Computed values

SrMg8Zn4 [C2/m, #12], neutral Zn_Mg (12-fold site), supercell size: 26 atoms by MS-PBEl (remark: doubtful) → density of states within about 0.4 eV of the Fermi energy 0.373 states/eV per atom
ScIrGa2 [Cmcm, #63], (110) slab, 11.5 Å slab by r2SCAN+rVV10 → density of states within about 0.2 eV of the Fermi energy 0.459 states/eV per atom
InNiSb [F-43m, #216], (110) slab, 4.4 Å slab by SevenNet-l3i5 (machine-learned potential) → surface energy per unit area 0.6 J m-2
Sr2IrPt [R3m, #160] by r2SCAN meta-GGA → density of states within about 0.4 eV of the Fermi energy 0.811 states/eV per atom
BaSnS3 [Pnma, #62], (010) slab, 5.9 Å slab by DFT (PBEsol) → VBM depth below vacuum 5.6 eV
NbSe2Br2 [C2/m, #12], nanosheet, 2-layer-thick film by r2SCAN+D3(BJ) → electron affinity (EA) 4.2 eV
nickel trialuminide [Pmmm, #47], Co_Ni, 1 in every 8 substituted by BEEF-vdW (remark: doubtful: it includes the strain energy of another functional's geometry) → substitution energy E_sub 0.1 eV
TaNbRu4Co2 [P4/mmm, #123], neutral Nb_Ta, 32-site supercell, all Δμ = 0 relative to the elemental phases by r2SCAN meta-GGA → E_f 0.2 eV
calcium hexafluorotitanate [Fm-3m, #225], (001) slab, 12.3 Å slab by DFT-LDA → VBM depth below vacuum 9.2 eV
In2Ga2SeTe3 [P3m1], Pb substituting for In (site 1 of 2), 1 in 8 by HSE06+D3(BJ) → calculated highest occupied to lowest unoccupied eigenvalue gap 0.000 eV
AlB2PAs2 [Imm2, #44], (100) slab, 8.8 Å slab by DFT (PBEsol) → surface energy per unit area 1.1 J m-2
FrCdCl3 [Pm-3m, #221], Li_Cd, 1 in every 8 substituted by AM05+U → largest local spin magnetic moment μ_spin 0.036 Bohr magnetons
Hf4ZrSe10 [C2/m, #12], nanosheet, 2-layer-thick film by HISS → calculated E_gap 1.5 eV
K2IrCl2Br4 [C2/m, #12], (001) slab, 11.7 Å slab by HSE06 hybrid DFT → total magnetic moment per atom 0.1 μ_B/atom
PbC2N2S2 [C2/c, #15], neutral V_N, supercell size: 28 atoms by DFT-LDA → total magnetization of the cell 0.999 Bohr magnetons, largest local spin magnetic moment μ_spin 0.180 Bohr magnetons
CsSiP2O7F [P21] by r2SCAN meta-GGA → unit-cell parameter a 4.561 Å, lattice parameter b 8.077 Å, unit-cell parameter c 9.638 Å